Calculated properties

Compound; Space group; Functional; Remark; Result
ordered Hf₂.₅Zr₀.₅C₂; C2/m, #12; r2SCAN; -; "stiffness coefficient c11 358 GPa; stiffness coefficient c12 92.0 GPa; stiffness coefficient c13 98.7 GPa; stiffness coefficient c22 384 GPa; stiffness coefficient c23 89.7 GPa; stiffness coefficient c33 305 GPa"
CaPd₂InGa; P4/nmm, #129; r2SCAN; -; "stiffness coefficient c11 101 GPa; stiffness coefficient c12 67.3 GPa; stiffness coefficient c13 87.0 GPa; stiffness coefficient c33 115 GPa; stiffness coefficient c44 21.3 GPa; stiffness coefficient c66 16.0 GPa"
La₂OSe₂; Ibam, #72; r2SCAN; -; "stiffness coefficient c11 80.5 GPa; stiffness coefficient c12 73.6 GPa; stiffness coefficient c13 48.6 GPa; stiffness coefficient c22 136 GPa; stiffness coefficient c23 44.9 GPa; stiffness coefficient c33 135 GPa"
LaScNi₂P₂; P3̄m1, #164; r2SCAN; -; "stiffness coefficient c11 243 GPa; stiffness coefficient c12 92.7 GPa; stiffness coefficient c13 91.3 GPa; stiffness coefficient c33 148 GPa; stiffness coefficient c44 62.7 GPa; stiffness coefficient c14 10.6 GPa"
Ba₅Bi₂O₂; P4/mmm, #123; r2SCAN+rVV10; -; "stiffness coefficient c11 58.4 GPa; stiffness coefficient c12 45.1 GPa; stiffness coefficient c13 21.6 GPa; stiffness coefficient c33 70.3 GPa; stiffness coefficient c44 17.5 GPa; stiffness coefficient c66 31.4 GPa"
Sc2(SeO3)2(SeO4); P21/c; r2SCAN; -; "stiffness coefficient c44 26.5 GPa; stiffness coefficient c55 19.0 GPa; stiffness coefficient c66 37.0 GPa; stiffness coefficient c15 1.2 GPa; stiffness coefficient c25 -0.8 GPa; stiffness coefficient c35 -2.3 GPa"
Ti₃WMn₂; P4/mmm, #123; r2SCAN; -; "stiffness coefficient c11 153 GPa; stiffness coefficient c12 74.9 GPa; stiffness coefficient c13 74.0 GPa; stiffness coefficient c33 196 GPa; stiffness coefficient c44 52.4 GPa; stiffness coefficient c66 73.2 GPa"
NbNi₃Zn₂; P4/mmm, #123; r2SCAN; -; "stiffness coefficient c11 258 GPa; stiffness coefficient c12 130 GPa; stiffness coefficient c13 161 GPa; stiffness coefficient c33 219 GPa; stiffness coefficient c44 124 GPa; stiffness coefficient c66 73.2 GPa"
K₂NaTlO₃; P2₁/c, #14; r2SCAN; -; "stiffness coefficient c44 22.4 GPa; stiffness coefficient c55 15.8 GPa; stiffness coefficient c66 20.6 GPa; stiffness coefficient c15 -6.0 GPa; stiffness coefficient c25 -1.6 GPa; stiffness coefficient c35 2.2 GPa"
Fe₃Co; Cmmm, #65; r2SCAN; -; "stiffness coefficient c44 132 GPa; stiffness coefficient c55 131 GPa; stiffness coefficient c66 125 GPa"
La₂Mg₄NiAg; Amm2, #38; r2SCAN; -; "stiffness coefficient c11 68.7 GPa; stiffness coefficient c12 44.4 GPa; stiffness coefficient c13 29.5 GPa; stiffness coefficient c22 67.3 GPa; stiffness coefficient c23 35.9 GPa; stiffness coefficient c33 91.7 GPa"
Sn2Te3; R-3m; r2SCAN+rVV10; -; "stiffness coefficient c11 60.8 GPa; stiffness coefficient c12 28.7 GPa; stiffness coefficient c13 24.9 GPa; stiffness coefficient c33 36.4 GPa; stiffness coefficient c44 4.0 GPa; stiffness coefficient c14 -2.7 GPa"
SrCoSeO6; C2; r2SCAN+U; -; "stiffness coefficient c44 46.1 GPa; stiffness coefficient c55 47.9 GPa; stiffness coefficient c66 75.6 GPa; stiffness coefficient c15 21.4 GPa; stiffness coefficient c25 -22.1 GPa; stiffness coefficient c35 1.4 GPa"
Gd₂Re₃B₆; C2/c, #15; r2SCAN; -; stiffness coefficient c46 -7.9 GPa
VAl₁₂; Im3̄, #204; r2SCAN; -; "stiffness coefficient c11 162 GPa; stiffness coefficient c12 54.1 GPa; stiffness coefficient c44 51.2 GPa"
La₂Ni₂Ga; P4/mbm, #127; r2SCAN; elastically unstable; "stiffness coefficient c11 41.1 GPa; stiffness coefficient c12 96.7 GPa; stiffness coefficient c13 58.3 GPa; stiffness coefficient c33 109 GPa; stiffness coefficient c44 35.5 GPa; stiffness coefficient c66 34.0 GPa"